Simulation summary

* tetragonal Ir₄Co (I4/m, No. 87), (110) face, 4.2 Å thick film: PBEsol mean nearest-neighbour (NN) spacing 2.523 Å, film thickness (nucleus to nucleus) 2.965 Å, shortest interatomic distance 2.510 Å
* Hf2VS3Se3 (Cm), sheet, 1 layer: rVV10 mean nearest-neighbour (NN) spacing 2.527 Å, vertical distance between the top and bottom atoms 3.283 Å, unit cell dimension a 3.613 Å, unit-cell parameter b 18.86 Å
* BaPt4Si4 (I4/m), (100) surface, 12.7 Å film: r2SCAN mean nearest-neighbour (NN) spacing 2.472 Å, film thickness (nucleus to nucleus) 11.24 Å, shortest interatomic distance 2.321 Å
* monoclinic ordered Sc₀.₂₅In₀.₅Ga₀.₂₅N (C2/m, No. 12), (010) face, 4.8 Å thick film: r2SCAN mean nearest-neighbour (NN) spacing 2.138 Å, film thickness (nucleus to nucleus) 3.299 Å, shortest interatomic distance 2.045 Å
* monoclinic CaMnF₆ (C2/m, No. 12), (100) face, 11.7 Å thick film: HSE06 mean nearest-neighbour (NN) spacing 1.849 Å, film thickness (nucleus to nucleus) 11.49 Å, shortest interatomic distance 1.729 Å
* tetragonal Sc₃CuAl₂ (P4/mmm, No. 123), (101) face, 15.3 Å thick film: r2SCAN mean nearest-neighbour (NN) spacing 2.783 Å, film thickness (nucleus to nucleus) 14.25 Å, shortest interatomic distance 2.600 Å
* cubic LiTaRuSi (F-43m, No. 216), (110) face, 19.1 Å thick film: r2SCAN mean nearest-neighbour (NN) spacing 2.558 Å, film thickness (nucleus to nucleus) 19.26 Å, shortest interatomic distance 2.446 Å
* MnIr4 (I4/m), (110) surface, 12.7 Å film: r2SCAN (remark: not the ground state) mean nearest-neighbour (NN) spacing 2.596 Å, film thickness (nucleus to nucleus) 11.51 Å, shortest interatomic distance 2.538 Å